Simulation summary

According to r2SCAN+rVV10 with HSE06 band edges, P42/mnm TiO2(100) on P3121 GeO2(10-11) has a valence band step from the substrate to the film of 1.30 eV and a conduction band step from the substrate to the film of -0.754 eV.